Within MACE-MPA-0 (machine-learned potential), Sc at the Ca position (Sc_Ca) in tetragonal CaMgF4 (P4/mmm) (1 in every 4 substituted) is found to have a ΔE_sub of 0.72 eV.

A neutral Mn-site vacancy (V_Mn) in rhombohedral ordered MnS0.5Se0.5 (R-3m) (28-atom supercell, elemental reference states) was studied in PBEsol, where its formation enthalpy equals 0.37 eV.

Within PBEsol, tetragonal ordered Ga0.2Al0.8P (100) (I-4) (film thickness 8.6 Å) is found to have a surface energy σ of 1.51 J/m².

Fe3CoB4 (Imm2) was studied in MACE-MPA-0 (machine-learned potential), where its volume per atom equals 7.8 Å^3/atom.

trigonal Sc2InAl3N6 (P31m) was studied in PBEsol, where its heat of formation equals -1.25 eV per atom.

Within PBEsol, hexagonal CrSe (11-20) (P6_3/mmc) (film thickness 7.4 Å) (remark: not the ground state) is found to have a total magnetic moment per atom of 1.70 μB per atom.

An atomically thin sheet of monoclinic MnC2O6 (P2_1/c) (1L) was studied in r2SCAN+rVV10, where its ionisation energy equals 8.88 eV.

monoclinic ordered In0.4Ga0.6N (C2) was studied in r²SCAN, where its hole effective mass m_h* harmonically averaged over directions equals 0.274 m0.

zinc-blende SiC (110) (H-capped slab of thickness 9.3 Å) was studied in HSE06@PBE, where its calculated bandgap equals 2.97 eV. Measurements on bulk SiC (β (cubic, diamond-type), F-43m) find a band gap of 2.2 eV.

The (010) surface of TaVP2 (Imm2) (6.6 Å film) was studied in PET-OMat-S (machine-learned potential), where its surface energy σ equals 2.52 J/m².

Within LDA, Sb at the Se position (Sb_Se) in rhombohedral ordered Cd0.5Hg0.5Se0.5Te0.5 (R3m) (1 in every 7 substituted) is found to have a calculated highest occupied to lowest unoccupied eigenvalue gap of 0.000 eV.

The (001) surface of RhGe (Pnma) (6.5 Å film) was studied in rev-vdW-DF2 (remark: doubtful), where its density of states within about 0.2 eV of the Fermi energy equals 0.291 states/eV per atom.